{"formula": "bare α-Al2O3(0001)", "case": "In atom (bonded to 3 Cl, and to 3 O of the surface) of intact adsorbed InCl3, coverage 0.73 per nm²", "xc": "r²SCAN+rVV10", "d_In-Cl [Å]": 2.51, "d(In–O_surf) [Å]": 2.18, "height relative to the topmost heavy atom of the surface before adsorption [Å]": 1.5}